Computed values

crystal & symmetry & case & observed & functional & remark & result \\
\hline
TiRhCoSn & F-43m & - & - & DFT-PBEsol & not the ground state & DOS near E$_F$ (about ±0.4 eV) 0.734 states/eV per atom; spin polarisation near the Fermi level -14.57 %; maximum atom-resolved spin moment 1.279 Bohr magnetons \\
Zn$_4$HgS$_3$Se$_2$ & Imm2 & - & - & DFT-PBEsol & - & calculated largest energy gap near the Fermi level 0.932 eV; calculated HOMO-LUMO energy gap ΔE$_{HL}$ 0.932 eV \\
ScYGe$_2$ & Pmc2$_1$ & (0 1 0) surface plane, 5.6 Å slab & - & r2SCAN+D3(BJ)-ATM & - & work function φ 3.4 eV \\
Bi$_2$Pt & Pnnm & - & - & SevenNet-l3i5 (machine-learned potential) & without LO-TO splitting & maximum zone-center phonon frequency (no LO-TO splitting) 133 cm^-1 \\
Hf$_4$Zn$_3$MgN$_8$ & C2 & - & - & hybrid DFT (HSE06) & - & optical absorption threshold at 10 per micron 4.602 eV; R(589 nm) 16.67 %; optical constant n at 589 nm 2.380; k at 589 nm 0.000; optical constant n at 193 nm 2.712; k at 193 nm 1.488 \\
Sr2Pd4SnSb3 & P-4m2 & neutral O interstitial, 30-atom cell & - & r2SCAN+D3(BJ)-ATM & - & DOS near E$_F$ (about ±0.4 eV) 0.429 states/eV per atom \\
ZnPbSeTe & P3m1 & - & - & HSEsol & - & calculated band-gap energy 0.7 eV \\
Hf$_2$Cr$_2$C$_3$ & R3m & substitutional Sc on the Hf site (3-fold site), x_Sc = 12.5% & - & DFT-PBEsol & doubtful & unit cell dimension a 3.143 angstrom; lattice parameter c 27.61 angstrom; average distance from the dopant site to its 3 nearest neighbors 2.237 angstrom; relative change in volume per atom 0.088 % \\
AlCrSe$_3$ & Cmc2$_1$ & two-dimensional crystal, 1L & - & SevenNet-l3i5 (machine-learned potential) & doubtful: it includes the strain energy of another functional's geometry & ΔE$_f$ -0.7 eV/atom \\
Tl2Cu2HfS4 & C2/m & (010) surface, 5.6 Å film & - & PET-MAD-S 1.6 (machine-learned potential) & - & surface formation energy 0.5 J m⁻² \\
IrRbTe$_2$ & R$\bar{3}$m & - & - & WC & doubtful: it includes the strain energy of another functional's geometry & ΔE$_f$ -0.5 eV/atom \\
Sn$_2$PdCo & P$\bar{3}$m1 & (10$\bar{1}$0) surface plane, 10.2 Å slab & - & DFT (r2SCAN) & - & work function φ 4.2 eV \\
In5AlP4As2 & Pm & neutral Al-on-P antisite (site 4 of 4), 24-atom cell, from the pure elements & - & SCAN & doubtful: it includes the strain energy of another functional's geometry & formation energy 2.9 eV \\
cristobalite-type GeO$_2$ & P4$_1$2$_1$2 & neutral native O interstitial, supercell of 24 atoms, under oxygen-rich conditions & - & optB86b-vdW & doubtful: it includes the strain energy of another functional's geometry & formation energy 1.4 eV \\
ScAgGa & P31m & Pt substituting for Ag (next to 3 Ga and 6 Sc), 1 in 9 & - & r2SCAN+SOC & doubtful: it includes the strain energy of another functional's geometry & substitution energy -2.5 eV \\
VRb$_2$F$_2$Br$_4$ & I4/mmm & (1 0 1) surface plane, 11.6 Å slab & - & HSE03 & - & maximum atom-resolved spin moment 1.007 Bohr magnetons \\
Ti$_6$Zr$_2$Si$_7$Ge & Cm & neutral Ti vacancy (site 4 of 5), 32-atom supercell, referenced to the pure elements & - & SevenNet-l3i5 (machine-learned potential) & - & formation energy 3.2 eV \\
Bi$_2$Mg$_6$N & Fm$\bar{3}$m & (1 1 1) surface plane, 5.2 Å slab & - & hybrid DFT (HSE06) & - & work function φ 3.9 eV \\
Cu$_5$Pt$_5$Ba$_2$ & Pmmm & neutral Cu vacancy (next to 4 Cu and 4 Pt), 24-atom supercell, referenced to the pure elements & - & PET-OMat-S (machine-learned potential) & - & formation energy 1.2 eV \\
AlPd$_7$Ge$_2$ & I4/mmm & substitutional As on the Ge site, 1 out of 6 & - & WC & - & DOS near E$_F$ (about ±0.4 eV) 0.324 states/eV per atom \\
In3GaTe2Se2 & R3m & neutral Te vacancy (site 1 of 2), 32-atom cell & - & rVV10 & - & calculated largest energy gap near the Fermi level 0.205 eV; calculated HOMO-LUMO energy gap ΔE$_{HL}$ 0.205 eV \\
Pd$_3$CoFe$_2$ & P4/mmm & (1 1 0) surface plane, 7.5 Å slab & - & DFT (r2SCAN) & - & DOS near E$_F$ (about ±0.2 eV) 0.804 states/eV per atom; spin polarisation near the Fermi level -64.61 %; maximum atom-resolved spin moment 3.417 Bohr magnetons \\
Sn5Ge2Si5 & P1 & Pb substituting for Sn (site 1 of 5), 1 in 10 & - & DFT (r2SCAN) & - & substitution energy 0.5 eV \\
Rh$_3$Ti$_2$ & I4/mmm & (0 0 1) surface plane, 14.9 Å slab & - & r2SCAN+rVV10 & - & calculated band-gap energy 0.0 eV \\
Ag$_4$PdCa$_5$ & P4/mmm & (1 0 1) surface plane, 10.6 Å slab & - & optB88-vdW & - & calculated band-gap energy 0.0 eV \\
CaP$_4$ & P2$_1$/c & - & - & r2SCAN+D3(BJ)-ATM & - & hole effective mass m$_h$* harmonically averaged over directions 0.569 m₀ \\
InBN$_2$ & I$\bar{4}$2d & (1 1 0) surface plane, 7.9 Å slab & - & hybrid DFT (HSE06) & - & IP 5.5 eV \\
In2Ga2S3Se & Cm & sheet, 2 layers & - & HSE06+D3 & - & calculated min. direct gap 2.442 eV \\
TiZnO$_3$ & P$\bar{1}$ & - & TiZnO3 (R-3): formation enthalpy = -309.1 kcal/mol (298 K) & TM & doubtful: it includes the strain energy of another functional's geometry & ΔE$_f$ -2.3 eV/atom \\
IrHfCa & P4/nmm & (1 0 0) surface plane, 11.2 Å slab & - & TM & - & DOS near E$_F$ (about ±0.2 eV) 1.020 states/eV per atom \\
Pd2Au3CuSn6 & P-3m1 & (10-10) surface, 3.6 Å film & - & DFT (r2SCAN) & - & work function φ 4.5 eV \\
Bi$_4$Mg$_4$CaBa & Cmmm & - & - & hybrid DFT (HSE06) & - & ΔE$_f$ -0.6 eV/atom \\